Computed values

amorphous Ta$_{2}$O$_{5}$ layer between (001)-oriented TiN electrodes, Ta atom (bonded to 5 O at 1.94 to 2.23 Å and 1 N at 2.01 Å; 2.1 Å into the amorphous Ta2O5 from the electrode's outer plane) in a stack / r²SCAN ΔSCF (remark: atoms' shifts narrowly missed their lab check; one small model of the interface; a final state screened by an electron from the metal, up to 1 eV under the poorly screened one; the oxide's binding energies are probably too high) / Ta 4f chemical shift with respect to TaF$_{5}$ vapour (solid's binding energy from the Fermi level, vapour's from the vacuum level) -10.77 eV